First-principles data

compound  space group  case  theory  remark  result
quartz (SiO$_2$)  P3$_2$21  $\mathrm{Ir_{Si}}$, charge 0, spin 3/2, about C1 symmetry, nucleus: O with 2 Si at 1.60 to 1.61 Å, 4.1 Å from the atom with the most spin  r2SCAN on HSE06 geometries  in a test radical the isotropic part was over 25% off the all-electron value  isotropic ¹⁷O hyperfine coupling a -1.41 MHz; axial ¹⁷O hyperfine coupling b (A∥ = a + 2b) -0.87 MHz
monoclinic HfO$_2$  P2$_1$/c  $\mathrm{Fe_{i}}$, charge 0, spin 1, about C1 symmetry, nucleus: O with 1 Fe at 2.04 Å and 4 Hf at 2.16 to 2.32 Å, 2.04 Å from the atom with the most spin  PBEsol on HSE06 geometries  -  isotropic ¹⁷O hyperfine coupling a -6.76 MHz; axial ¹⁷O hyperfine coupling b (A∥ = a + 2b) -0.72 MHz; quadrupole coupling eQVzz/h of ¹⁷O -2.35 MHz; net spin on the atom (in its Voronoi cell) 0.006 electrons